compound; symmetry; case; lab value; method; remark; result
Nb; -; -; -; WC; -; "density of states within about 0.2 eV of the Fermi level 1.493 states/eV per atom; mean Fermi velocity 5.701 10⁵ m/s"
B2NP; P-3m1, trigonal; -; -; rVV10; -; "density of states within about 0.2 eV of the Fermi level 0.296 states/eV per atom; mean Fermi velocity 9.515 10⁵ m/s"
ordered In1.5Al0.5NSb; Cmm2, orthorhombic; -; -; PBEsol; -; density of states within about 0.2 eV of the Fermi level 0.272 states/eV per atom
ordered Mn3In0.5Ga0.5C; P4/mmm, tetragonal; biaxially strained by +3% in the (001) plane; -; AM05; -; "density of states within about 0.2 eV of the Fermi level 0.958 states/eV per atom; spin polarisation near the Fermi level -41.86 %; largest spin moment on one atom 2.209 μB"
Ga; Cmce; +1% uniaxial strain along [010]; -; LDA; -; "density of states within about 0.2 eV of the Fermi level 0.206 states/eV per atom; mean Fermi velocity 8.199 10⁵ m/s; energy relative to the unstrained cell 0.625 meV/atom; uniaxial stress, positive in tension 1.217 GPa"
Ca2InN; Cmcm, orthorhombic; -; -; LDA; -; density of states within about 0.2 eV of the Fermi level 0.297 states/eV per atom
GaTe; Pm-3m; -; -; r²SCAN; doubtful; density of states within about 0.2 eV of the Fermi level 0.566 states/eV per atom
ordered In0.75Ga0.25Se; Cmmm, orthorhombic; -; -; LDA; -; density of states within about 0.2 eV of the Fermi level 0.379 states/eV per atom
ordered Sn0.125Si0.875; P3m1, trigonal; -; -; rev-vdW-DF2; -; density of states within about 0.2 eV of the Fermi level 0.095 states/eV per atom
TiPd2Mg; P4/mmm, tetragonal; same cell size and shape as TiPd2Zn; -; PBEsol; doubtful: the k-mesh, or the interpolation on it, may be too coarse; "density of states within about 0.2 eV of the Fermi level 0.870 states/eV per atom; mean Fermi velocity 3.045 10⁵ m/s"
FeCoSi4; R-3m, rhombohedral; at 10 GPa; -; r²SCAN; -; density of states within about 0.2 eV of the Fermi level 0.527 states/eV per atom
ordered Ta0.5Nb0.5; Cmmm, orthorhombic; -; -; optB86b-vdW; -; "density of states within about 0.2 eV of the Fermi level 1.414 states/eV per atom; mean Fermi velocity 5.343 10⁵ m/s"
CaIrO3; I4/mcm, tetragonal; -; -; LDA; -; density of states within about 0.2 eV of the Fermi level 0.489 states/eV per atom
AsS; P63mc, hexagonal; -; -; r²SCAN+D3(BJ); -; "density of states within about 0.2 eV of the Fermi level 0.720 states/eV per atom; mean Fermi velocity 3.776 10⁵ m/s; energy relative to the P21/c structure 614.4 meV/atom"
PdNiGe; P3m1, trigonal; biaxially strained by +0.8% in the (0001) plane; -; PBE; -; "density of states within about 0.2 eV of the Fermi level 0.532 states/eV per atom; energy relative to the unstrained cell 0.720 meV/atom; mean in-plane stress, positive in tension 1.015 GPa"
HfSiTe; P4/nmm, tetragonal; uniaxially strained by +1.5% along [110]; -; LDA; -; density of states within about 0.2 eV of the Fermi level 0.154 states/eV per atom
CuZr; Cm, monoclinic; biaxially strained by +3% in the (010) plane; -; r²SCAN; -; density of states within about 0.2 eV of the Fermi level 0.982 states/eV per atom
InGaSbAs; R3m; -; -; SCAN; -; density of states within about 0.2 eV of the Fermi level 0.107 states/eV per atom
MnVO3; R-3, rhombohedral; at 6 GPa; -; PBEsol; doubtful; "density of states within about 0.2 eV of the Fermi level 0.401 states/eV per atom; spin polarisation near the Fermi level -58.11 %"
CoPtGeSi; Pmn21; -; -; PBEsol; -; density of states within about 0.2 eV of the Fermi level 0.223 states/eV per atom
Au4InAg; R3; -; -; AM05; -; density of states within about 0.2 eV of the Fermi level 0.296 states/eV per atom
TaPtSe4; P2/m, monoclinic; at 3 GPa; -; PBE+D3(BJ); -; density of states within about 0.2 eV of the Fermi level 0.581 states/eV per atom
Na3Sb; Pmm2, orthorhombic; at 2 GPa; -; PBEsol; doubtful; "density of states within about 0.2 eV of the Fermi level 0.200 states/eV per atom; mean Fermi velocity 7.265 10⁵ m/s"
Ba3La2Bi3; P-4m2, tetragonal; -; -; PBE; -; density of states within about 0.2 eV of the Fermi level 1.226 states/eV per atom
Ti2CSn MAX phase; P63/mmc, hexagonal; -; -; WC; -; density of states within about 0.2 eV of the Fermi level 0.458 states/eV per atom
alpha-ThSi2; -; -; -; r²SCAN+SOC; -; density of states within about 0.2 eV of the Fermi level 0.649 states/eV per atom
Pt6GeSi2; P31m, trigonal; biaxially strained by +2.25% in the (0001) plane, cell otherwise fixed; -; PBEsol; -; "density of states within about 0.2 eV of the Fermi level 0.180 states/eV per atom; mean in-plane stress, positive in tension 8.241 GPa"
PtTe; R-3m; -; -; r²SCAN+rVV10; -; "density of states within about 0.2 eV of the Fermi level 0.463 states/eV per atom; mean Fermi velocity 8.400 10⁵ m/s"
Nd2CuO4; I4/mmm; -; -; r²SCAN; doubtful; "density of states within about 0.2 eV of the Fermi level 0.143 states/eV per atom; spin polarisation near the Fermi level 16.06 %"
NiFe; Pm-3m; -; Fe0.5Ni0.5 (alloy, Fm-3m): ordered moment 2.54 μB (single crystal, for Fe, 300 K, disordered, neutron scattering); PW91; -; "density of states within about 0.2 eV of the Fermi level 1.533 states/eV per atom; mean Fermi velocity 2.741 10⁵ m/s; spin polarisation near the Fermi level -77.66 %; largest spin moment on one atom 2.767 μB"
B2 YZn; -; -; -; PBEsol+SOC; -; "density of states within about 0.2 eV of the Fermi level 1.140 states/eV per atom; mean Fermi velocity 2.897 10⁵ m/s"
Lu2Pd2Pb; P4/mbm, tetragonal; -; -; PBEsol; -; density of states within about 0.2 eV of the Fermi level 0.538 states/eV per atom